First-principles data

According to rSCAN, InPd₂Pt (P4/mmm) (remark: doubtful: it includes the strain energy of another functional's geometry) has an enthalpy of formation of -0.47 eV/atom.
According to PBEsol, Ga5PAs4 (Imm2) has an enthalpy of formation of -0.33 eV/atom.
At the PBEsol level, Cd₄S₃Te (Cm) shows an enthalpy of formation of -0.53 eV/atom.
According to r2SCAN+SOC, RuSrP (P4/nmm) has an enthalpy of formation of -0.95 eV/atom.
At the r2SCAN level, CaBa₃TeSe₃ (Amm2) shows an enthalpy of formation of -2.24 eV/atom.
According to PBEsol, ScYSe₂ (P3̄m1) has an enthalpy of formation of -1.74 eV/atom.
According to TM, Al₃Rb₂ (I4/mmm) (remark: doubtful: it includes the strain energy of another functional's geometry) has an enthalpy of formation of 0.11 eV/atom.
At the TM level, NaCa3Bi2H (Immm) (remark: doubtful: it includes the strain energy of another functional's geometry) shows an enthalpy of formation of -0.78 eV/atom.
At the r2SCAN level, PtW₃ (Pm3̄n) (remark: doubtful: it includes the strain energy of another functional's geometry) shows an enthalpy of formation of 0.04 eV/atom.
At the WC level, AgHg3BiO6 (R-3c) (remark: doubtful: it includes the strain energy of another functional's geometry) shows an enthalpy of formation of -0.48 eV/atom.
At the HSE06 level, Sc4Co3RuC8 (I-42m) shows an enthalpy of formation of -0.21 eV/atom.
According to rVV10, Ta₂NiS₆ (C2/m) has an enthalpy of formation of -0.95 eV/atom.
At the MACE-MPA-0 (machine-learned potential) level, Ba2MgS2I2 (I4/mmm) shows an enthalpy of formation of -1.85 eV/atom.
At the PBEsol level, CaNi4Sb2 (P42/mnm) shows an enthalpy of formation of -0.35 eV/atom.
At the BEEF-vdW level, Ba8CuGa2 (C2/m) (remark: doubtful: it includes the strain energy of another functional's geometry) shows an enthalpy of formation of -0.15 eV/atom.
According to r2SCAN, Pt₄Y₅ (C2/m) has an enthalpy of formation of -1.23 eV/atom.
At the PBEsol+D3(BJ) level, AgLa₂As₂S (C2/m) (remark: doubtful: it includes the strain energy of another functional's geometry) shows an enthalpy of formation of -1.28 eV/atom.
According to OFR2, YbPtGe (Pnma) (remark: doubtful: it includes the strain energy of another functional's geometry) has an enthalpy of formation of -1.12 eV/atom.
At the optPBE-vdW level, W₂Ta (C2/m) (remark: doubtful: it includes the strain energy of another functional's geometry) shows an enthalpy of formation of -0.09 eV/atom.
According to LDA, Zn₅TiZr₄ (P4/mmm) (remark: doubtful: it includes the strain energy of another functional's geometry) has an enthalpy of formation of -0.28 eV/atom.
At the r2SCAN+SOC level, Sc₄BBrCl₄ (C2/m) (remark: doubtful: it includes the strain energy of another functional's geometry) shows an enthalpy of formation of -1.87 eV/atom.
According to MACE-MPA-0 (machine-learned potential), Cu₂GeTeSe₂ (Cmc2₁) has an enthalpy of formation of -0.21 eV/atom.
At the PET-OMAD-S (machine-learned potential) level, MoNb₂Ti₄ (P1̄) shows an enthalpy of formation of -0.01 eV/atom.
According to PBEsol, PbFrSb (C2/m) has an enthalpy of formation of -0.28 eV/atom.